[r²SCAN] zinc oxide (ZnO), Zn-site vanadium, spin-polarized, total moment 0 μB at charge state +3 and 1 μB at charge state +2 (remark: such barriers missed their lab check, and real ones can be far lower): classical activation energy for hole capture at charge +2, from the CC diagram = 0.13 eV